First-principles data

formula, space group, system, functional, remark, result
alpha-aluminum(III) oxide, R-3c, "Mg at the Al position adjacent to Y at the Al position, charge 0, spin 1/2, about C1 symmetry, nucleus: O with 4 Al at 1.86 to 1.99 Å, 2.55 Å from the atom with the most spin", PBEsol on HSE06 geometries, -, isotropic ¹⁷O hyperfine coupling a -4.35 MHz; axial ¹⁷O hyperfine coupling b (A∥ = a + 2b) -11.5 MHz; quadrupole coupling eQVzz/h of ¹⁷O 1.50 MHz; net spin on the atom (in its Voronoi cell) 0.070 electrons
monoclinic hafnium(IV) oxide, P2_1/c, "Ca at the Hf position adjacent to a vacancy on the O sublattice, charge +1, spin 1/2, on the O site with 3 Hf at a mean 2.08 Å, about C1 symmetry, nucleus: O with 2 Hf at 2.12 to 2.23 Å and 1 Ca at 2.26 Å, with the most spin", DD-PBE0 on HSE06 geometries, this charge is never the stable one, isotropic ¹⁷O hyperfine coupling a -42.5 MHz; axial ¹⁷O hyperfine coupling b (A∥ = a + 2b) -121 MHz; quadrupole coupling eQVzz/h of ¹⁷O -14.3 MHz; net spin on the atom (in its Voronoi cell) 0.810 electrons
monoclinic zirconium(IV) oxide, -, "Rh at the Zr position, charge +2, spin 3/2, about C1 symmetry, nucleus: O with 4 Zr at 2.16 to 2.32 Å, 4.81 Å from the atom with the most spin", DD-PBE0 on HSE06 geometries, "a lower, rearranged state exists", isotropic ¹⁷O hyperfine coupling a -1.79 MHz; axial ¹⁷O hyperfine coupling b (A∥ = a + 2b) -1.56 MHz; quadrupole coupling eQVzz/h of ¹⁷O -0.75 MHz; net spin on the atom (in its Voronoi cell) 0.024 electrons
monoclinic InGaZnO4 (indium gallium zinc oxide), P2/m, "N at the O position adjacent to N at the O position, Ga and Zn ordered in rows, charge +2, spin 1, on the O site with 2 Ga and 2 Zn at a mean 1.99 Å and the O site with 3 In and 1 Zn at a mean 2.12 Å, about C1 symmetry, nucleus: O with 2 Ga at 1.85 to 2.13 Å and 2 Zn at 2.03 to 2.04 Å, 4.04 Å from the atom with the most spin", DD-PBE0 on HSE06 geometries, the ground state is unsure, isotropic ¹⁷O hyperfine coupling a -3.52 MHz; axial ¹⁷O hyperfine coupling b (A∥ = a + 2b) -0.91 MHz; quadrupole coupling eQVzz/h of ¹⁷O -2.78 MHz; net spin on the atom (in its Voronoi cell) 0.013 electrons
rutile titanium(IV) oxide, -, "Pd at the Ti position, charge +2, spin 1, about Cs symmetry, nucleus: O with 3 Ti at 1.91 to 2.04 Å, 2.76 Å from the atom with the most spin, mean of 4 alike", DD-PBE0 on HSE06 geometries, "a lower, rearranged state exists", isotropic ¹⁷O hyperfine coupling a -1.34 MHz; axial ¹⁷O hyperfine coupling b (A∥ = a + 2b) -2.37 MHz; quadrupole coupling eQVzz/h of ¹⁷O 1.22 MHz; net spin on the atom (in its Voronoi cell) 0.026 electrons
HfZrO4, Pc, "La on Zr's site next to Ta on Hf's site, polar orthorhombic phase, Hf and Zr in alternate (001) planes, charge +1, spin 1/2, about C1 symmetry, nucleus: O with 2 Zr at 2.03 to 2.18 Å and 1 Hf at 2.13 Å, 4.56 Å from the atom with the most spin", DD-PBE0 on HSE06 geometries, "a lower, rearranged state exists", isotropic ¹⁷O hyperfine coupling a -2.38 MHz; axial ¹⁷O hyperfine coupling b (A∥ = a + 2b) -3.30 MHz; quadrupole coupling eQVzz/h of ¹⁷O 1.33 MHz; net spin on the atom (in its Voronoi cell) 0.018 electrons
β-gallium sesquioxide, -, "Pb at the Ga position, charge 0, spin 1/2, on the Ga site with 6 O at a mean 2.00 Å, about Cs symmetry, nucleus: O with 3 Ga at 1.87 to 2.07 Å and 1 Pb at 2.28 Å, 2.28 Å from the atom with the most spin", PBEsol on HSE06 geometries, this charge is never the stable one, isotropic ¹⁷O hyperfine coupling a -48.8 MHz; axial ¹⁷O hyperfine coupling b (A∥ = a + 2b) -12.8 MHz; quadrupole coupling eQVzz/h of ¹⁷O -2.51 MHz; net spin on the atom (in its Voronoi cell) 0.083 electrons
rutile germanium(IV) oxide, -, "Au at the Ge position, charge 0, spin 1/2, about C2h symmetry, nucleus: O with 2 Ge at 1.86 Å and 1 Au at 1.98 Å, 1.98 Å from the atom with the most spin, mean of 2 alike", r2SCAN on HSE06 geometries, in a test radical the isotropic part was over 25% off the all-electron value, isotropic ¹⁷O hyperfine coupling a -48.2 MHz; axial ¹⁷O hyperfine coupling b (A∥ = a + 2b) -7.84 MHz
cubic yttrium sesquioxide, -, "Si at the Y position, charge 0, spin 1/2, on the Y site with 6 O at a mean 2.28 Å, about C1 symmetry, nucleus: O with 4 Y at 2.21 to 2.31 Å, 2.31 Å from the atom with the most spin", PBEsol on HSE06 geometries, this charge is never the stable one, isotropic ¹⁷O hyperfine coupling a -10.5 MHz; axial ¹⁷O hyperfine coupling b (A∥ = a + 2b) -1.29 MHz; quadrupole coupling eQVzz/h of ¹⁷O -0.90 MHz; net spin on the atom (in its Voronoi cell) 0.035 electrons